Simulation summary

GaAlInB5N8 (Pm) | revPBE | direction-averaged hole mass m_h (harmonic mean): 1.008 m_0
BiSb3Se6, sheet | MS2 | valence band maximum below the vacuum level: 5.6 eV